First-principles data

PBEsol+DMFT gives tetragonal Tl2MnSiSe4 in I-42m, No. 121 (remark: not the ground state) a largest lasting magnetic moment of any d shell in the paramagnetic regime of 4.797 Bohr magnetons and a largest instantaneous d-shell magnetic moment of 4.819 Bohr magnetons.
PBEsol+DMFT gives As substituting for Cu in L12 PdCu3 in Pm-3m (8.33% As) a largest lasting magnetic moment of any d shell in the paramagnetic regime of 0.013 Bohr magnetons and a largest instantaneous d-shell magnetic moment of 0.635 Bohr magnetons.
PBEsol+DMFT gives Zr_Ti in monoclinic InCoTiS3 in P2_1/m, No. 11 (site fraction 1/6) a largest lasting magnetic moment of any d shell in the paramagnetic regime of 0.787 Bohr magnetons and a largest instantaneous d-shell magnetic moment of 1.570 Bohr magnetons.
PBEsol+DMFT gives a (110) thin film of WIr3Co2 (~8 Å thick, indexed on the ordered crystal's axes, outermost Co replaced by Ni) a largest lasting magnetic moment of any d shell in the paramagnetic regime of 0.497 Bohr magnetons, a largest instantaneous d-shell magnetic moment of 1.544 Bohr magnetons and a quasiparticle mass enhancement factor m*/m_b of 1.418.
PBEsol+DMFT gives trigonal RuCo2Ag in P3m1, No. 156 a largest lasting magnetic moment of any d shell in the paramagnetic regime of 1.088 Bohr magnetons, a largest instantaneous d-shell magnetic moment of 1.720 Bohr magnetons and a quasiparticle mass enhancement factor m*/m_b of 2.415.
PBEsol+DMFT gives cubic HfFeCo4 in F-43m, No. 216 a largest lasting magnetic moment of any d shell in the paramagnetic regime of 2.587 Bohr magnetons and a largest instantaneous d-shell magnetic moment of 2.786 Bohr magnetons.
PBEsol+DMFT predicts that monoclinic NiBiF5 in C2/c, No. 15 (remark: not the ground state) has a largest lasting magnetic moment of any d shell in the paramagnetic regime of 1.927 Bohr magnetons and a largest instantaneous d-shell magnetic moment of 1.946 Bohr magnetons.
PBEsol+DMFT predicts that Ni substituting for Pt (site 2 of 4) in Zr2Pt9Sn in P4/mmm (1 in 18) has a largest lasting magnetic moment of any d shell in the paramagnetic regime of 0.067 Bohr magnetons and a largest instantaneous d-shell magnetic moment of 1.011 Bohr magnetons.
PBEsol+DMFT predicts that cubic TiW2Mn in F-43m, No. 216 has a largest lasting magnetic moment of any d shell in the paramagnetic regime of 0.327 Bohr magnetons, a largest instantaneous d-shell magnetic moment of 2.031 Bohr magnetons and a quasiparticle mass enhancement factor m*/m_b of 1.229.
PBEsol+DMFT predicts that Ir substituting for Co in Hf2MnCo3 in R-3m (1 in 12) has a largest lasting magnetic moment of any d shell in the paramagnetic regime of 2.157 Bohr magnetons and a largest instantaneous d-shell magnetic moment of 2.777 Bohr magnetons.
PBEsol+DMFT gives tetragonal ordered Pd4Se0.5S0.5 in P-4, No. 81 a largest lasting magnetic moment of any d shell in the paramagnetic regime of 0.032 Bohr magnetons, a largest instantaneous d-shell magnetic moment of 0.705 Bohr magnetons and a quasiparticle mass enhancement factor m*/m_b of 1.087.
PBEsol+DMFT predicts that the (11-20) surface of rhombohedral VCoSi in R-3m, No. 166 (thickness t = 5.6 Å) has a largest lasting magnetic moment of any d shell in the paramagnetic regime of 1.910 Bohr magnetons, a largest instantaneous d-shell magnetic moment of 2.620 Bohr magnetons and a quasiparticle mass enhancement factor m*/m_b of 2.512.
PBEsol+DMFT gives tetragonal FeCo3 in I4/mmm, No. 139 a largest lasting magnetic moment of any d shell in the paramagnetic regime of 1.706 Bohr magnetons, a largest instantaneous d-shell magnetic moment of 2.331 Bohr magnetons and a quasiparticle mass enhancement factor m*/m_b of 2.616.
PBEsol+DMFT gives V_Ni^{0} (next to 2 In, 6 Ni and 3 Sb) in hexagonal Ni6In2BiSb in P-6m2, No. 187 (30-atom simulation cell) a largest lasting magnetic moment of any d shell in the paramagnetic regime of 0.096 Bohr magnetons and a largest instantaneous d-shell magnetic moment of 0.987 Bohr magnetons.
PBEsol+DMFT gives Sr2RhPtN in P4/mmm a largest lasting magnetic moment of any d shell in the paramagnetic regime of 0.087 Bohr magnetons and a largest instantaneous d-shell magnetic moment of 1.180 Bohr magnetons.
PBEsol+DMFT predicts that cubic Sr2TiTaO6 in Fm-3m, No. 225 has a largest lasting magnetic moment of any d shell in the paramagnetic regime of 0.267 Bohr magnetons and a largest instantaneous d-shell magnetic moment of 1.308 Bohr magnetons.